Calculated properties

Compound	Space group	System	Theory	Remark	Result
α-cristobalite SiO2(101) surface with 4.9 single silanol groups per nm²	-	surface O atom (bonded to Si, and to W of the adsorbate; 0.1 Å above the adsorbate-free surface's top heavy atom) beside the adsorbed product of the step O-WF5* + H2O2 → O-WF4(OOH)* + HF (earlier: WF6 binds at O-H and loses F as HF), 0.61 nm⁻² coverage	r2SCAN on r2SCAN+rVV10 geometries	the product may have lower forms	ground-state q_Bader(O) -1.29 e; Bader charge on core-ionised O, counting the hole's positive charge -0.79 e
monoclinic HfO2	P21/c	C_O-Ta_Hf, -1 charge state, on the oxygen site with 4 hafnium neighbors between 2.14 and 2.25 Å	DFT (r2SCAN)	-	mean Bader charge on the 2 O atoms in the lower-valued of 2 groups at 2.3 Å from the defect centre -1.33 e; Bader charge of one O atom 2.3 Å from the defect center (higher value of the 2 types at that distance) -1.27 e; Bader effective charge of an individual O atom at a distance of 2.6 Å from the defect center -1.28 e; Bader effective charge of an individual Hf atom at a distance of 2.6 Å from the defect center 2.53 e; Bader effective charge of an individual Hf atom at a distance of 2.7 Å from the defect center 2.55 e; Bader effective charge of an individual O atom at a distance of 2.7 Å from the defect center -1.34 e